DFT results

formula	case	theory	remark	result
cadmoselite (CdSe)	W-on-Cd substitution	r2SCAN+rVV10	-	minimum W–Se interatomic distance in charge state +1 2.48 Å; off-center displacement of W (charge state +1) 0.10 Å
orthorhombic GeSe	W-on-Ge substitution	HSE06	this charge state isn't settled	minimum W–Se interatomic distance in charge state +1 2.55 Å; off-center displacement of W (charge state +1) 0.86 Å; minimum W–Se interatomic distance in charge state 0 2.56 Å; off-center displacement of W (charge state 0) 0.94 Å; minimum W–Ge interatomic distance in charge state -1 2.51 Å; off-center displacement of W (charge state -1) 0.96 Å